Calculated properties

compound  space group  theory  calculated largest eigenvalue gap in the neighborhood of the Fermi level [eV]  calculated electronic gap between occupied and empty levels [eV]
Cu2B2S3Se  C2, no. 5  rVV10  1.602  1.602